First-principles data

Formula & Case & Theory & Remark & Ge 3d5/2 core ionization energy (relative to the vacuum level of the surface with no adsorbate, calibrated using one experimental peak) [eV] & ΔEB(Ge 3d5/2) relative to the substrate line [eV] & Initial-state part of BE(Ge 3d5/2) − BE(substrate Ge 3d5/2) [eV] & Final-state relaxation term in BE(Ge 3d5/2) − BE(substrate Ge 3d5/2) [eV] \\
\hline
Ge(100)-(2×1), with one H on each dimer atom & surface Ge atom (bonded to H and 2 Ge, and to In of the adsorbate; 0.2 Å above the adsorbate-free surface's top heavy atom) beside reacted InMe3 (split into C2H6In (on Ge) and CH3 (on Ge)), coverage 0.78 per nm² & r²SCAN ΔSCF on r²SCAN+rVV10 geometries & its lab check passed, but had no case like this; a 3p hole stands in for the 3d one; other products may be lower & 33.58 & -0.07 & -0.32 & 0.25 \\